{"compound": "Ti2SnC MAX phase", "space_group": "#194", "method": "r2SCAN meta-GGA", "phonon-limited resistivity at 300 K along the best direction [μΩ cm]": 11.19, "ratio of the highest to the lowest resistivity by direction": 2.50, "phonon-limited resistivity at 77 K by Ziman's formula in r2SCAN [μΩ cm]": 1.40, "rise of the phonon-limited resistivity with temperature at 300 K in r2SCAN [% per K]": 0.419, "Drude lifetime of the electrons at 300 K in r2SCAN [fs]": 16.3, "plasma energy in r2SCAN [eV]": 4.63}
{"compound": "orthorhombic ZrOSe", "space_group": "#62", "method": "r2SCAN meta-GGA", "net magnetic moment [μB per atom]": 0.0}
{"compound": "cubic platinum aluminum silicide (PtAlSi)", "space_group": "#216", "method": "r2SCAN, from the optical spectrum", "plasma energy of the free electrons [eV]": 7.26}
{"compound": "tetragonal Cs3RhCl2F4", "space_group": "#87", "method": "HSE06 hybrid DFT", "computed band gap [eV]": 3.7}
{"compound": "B-Ta2O5", "space_group": "#15", "method": "r2SCAN+rVV10", "computed band gap [eV]": 3.7, "measured": "Ta2O5 (phase not stated): band gap 3.9 eV"}
{"compound": "triclinic Bi8GaB23S48", "space_group": "#1", "method": "r2SCAN meta-GGA", "electronic permittivity": 5.41}
{"compound": "cubic Bi(HF2)3", "space_group": "#200", "method": "HSE06 hybrid DFT", "net magnetic moment [μB per atom]": 0.0}
{"compound": "CaGeO3 wollastonite", "space_group": "#2", "method": "r2SCAN meta-GGA", "net magnetic moment [μB per atom]": 0.0}
{"compound": "Li2BeSi", "space_group": "F-43m", "method": "r2SCAN meta-GGA", "formation energy [eV per atom]": -0.2}
{"compound": "MnP-type IrSi", "space_group": "#62", "system": "wavelength: 633, thickness: 10", "method": "r2SCAN meta-GGA", "least plasma energy over polarisations [eV]": 1.85, "reflectance at 633 nm [%]": 36, "plasmonic quality −ε1/ε2 at 633 nm": 0.00, "lightness L*": 67, "redness a*": 1, "yellowness b*": -6}
{"compound": "cubic nickel hydride (Ni3H4)", "space_group": "#221", "method": "r2SCAN meta-GGA", "net magnetic moment [μB per atom]": 0.0}
{"compound": "tetragonal lutetium cobalt boride (LuCo2B2)", "space_group": "#139", "method": "r2SCAN meta-GGA", "bulk modulus [GPa]": 153}
{"compound": "MgRhGeH", "space_group": "P4/nmm", "method": "DFT (PBEsol)", "volume [Å³ per atom]": 13}
{"compound": "scheelite-type KTcO4", "method": "HSE06 hybrid DFT", "computed least direct gap [eV]": 4.77}
{"compound": "hexagonal Sr2UN3Br", "space_group": "#187", "method": "HSE06 hybrid DFT", "computed band gap [eV]": 2.1}
{"compound": "D022 TaAl3", "space_group": "#139", "method": "r2SCAN meta-GGA", "phonon-limited resistivity at 300 K along the best direction in r2SCAN [μΩ cm]": 23.06, "ratio of the highest to the lowest resistivity by direction in r2SCAN": 1.05, "phonon-limited resistivity at 77 K by Ziman's formula in r2SCAN [μΩ cm]": 1.92, "rise of the phonon-limited resistivity with temperature at 300 K in r2SCAN [% per K]": 0.42, "Drude lifetime of the electrons at 300 K in r2SCAN [fs]": 55.9, "plasma energy in r2SCAN [eV]": 1.93}
{"compound": "cubic titanium hydride (TiH)", "space_group": "#225", "method": "DFT (PBEsol)", "density [g/cm³]": 4.56, "states at Fermi level [per eV per atom]": 0.93}
{"compound": "hexagonal intermetallic Th3RhAl5", "space_group": "#189", "method": "DFT (PBEsol)", "resistivity at 300 K of a square wire 8 nm wide [μΩ cm]": 43.7}
{"compound": "tetragonal KNa2BN2", "space_group": "#139", "method": "r2SCAN meta-GGA", "electronic permittivity": 3.01, "lowest optical vibration at Γ [cm⁻¹]": 90, "highest vibration at Γ, with the longitudinal shift [cm⁻¹]": 1766, "mean frequency of the polar vibrations [cm⁻¹]": 120}
{"compound": "monoclinic SbOBr", "space_group": "#15", "method": "r2SCAN+D4", "formation energy [eV per atom]": -1.1}
{"compound": "cubic rubidium aluminum oxide (RbAlO2)", "space_group": "#227", "method": "r2SCAN meta-GGA", "computed least direct gap [eV]": 4.26}
{"compound": "Heusler LiPd2Ga", "method": "PBEsol, Reuss's bound at 300 K", "Reuss bulk modulus at 300 K by PBEsol [GPa]": 127.9}
{"compound": "ZrRhBi", "space_group": "F-43m", "method": "PBEsol, quasi-harmonic to first order", "mean linear thermal expansion at 300 K by PBEsol [10⁻⁶/K]": 7.8, "mean linear thermal expansion from 300 to 1000 K by PBEsol [10⁻⁶/K]": 8.1, "mean Grüneisen parameter at 300 K by PBEsol": 1.72}
{"compound": "HgPt3Te2", "space_group": "R-3m", "method": "r2SCAN+rVV10", "density [g/cm³]": 11.21, "cohesive energy [eV/atom]": 4.06, "states at Fermi level [per eV per atom]": 0.654}